When the reaction Al(iBu)3 → Al(iBu)2* + iBu* (Al(iBu)3 = triisobutylaluminium) at a full inhibitor layer of butanethiol (bound by BuSH → C4H9S* + ½ H2; 6.1 per nm²) on W(110) (clean surface) (1.48 nm² slab cell, gas phase at 10 Pa) is calculated with transition-state theory on optB88-vdW//r2SCAN+rVV10 (remark: not checked against measurements; from a constrained structure, not a true saddle; with estimated vibrations), the log10 of the rate constant from the adsorbed state in s⁻¹ at 250 °C is -100.1.
We ran transition-state theory on r2SCAN+rVV10 on the reaction Mo(CO)6 → Mo(CO)5* + CO on bare amorphous HfO2 surface (1.19 nm² slab cell, gas phase at 10 Pa) (remark: this method missed its lab check on sticking probabilities; one patch of a glass that a learned potential made) and found that its Arrhenius activation energy for reaction from the adsorbed state (250 °C) is 0.90 eV, its log10 of the frequency factor for reaction of the adsorbed molecule in s⁻¹ at 250 °C is 12.7, its log10 of the rate constant from the adsorbed state in s⁻¹ at 250 °C is 4.0, its decadic logarithm of the reverse reaction rate constant, k in s⁻¹, at 250 °C is 5.9 and its log10 of the reaction probability per impingement at T = 250 °C is -3.4.
We ran optB88-vdW//r2SCAN+rVV10 on Mo(CO)6 adsorbed on a full inhibitor layer of diethyl sulfide (bound by Et2S → C2H5S* + C2H5*; 2.2 per nm²), less one molecule per cell, on clean TiN(100) (1.78 nm² periodic slab model) (remark: not checked against measurements; the inhibitors move aside, over an unknown barrier) and found that its energy change on adsorption of the intact molecule (negative if bound) is -1.05 eV.
We ran HSE06-D3(BJ)//r2SCAN+rVV10 on the reaction Mo(CO)2(NO)* + H2 → MoH(CO)2(NO)* + H* (with that H on an atom that held the fragment) on amorphous SiO2 with 4.1 OH per nm², carrying the product of O-H* + Mo(MeCp)(CO)2(NO) → O-Mo(CO)2(NO)* + MeCpH (1.45 nm² periodic slab model) (remark: not checked against measurements; one patch of a glass that a learned potential made; the slab has a lower form) and found that its Ea from the adsorbed state is 0.93 eV, its ETS relative to the separated reactants is 0.62 eV and its reaction energy before product desorption, relative to the separated reactants is 0.46 eV.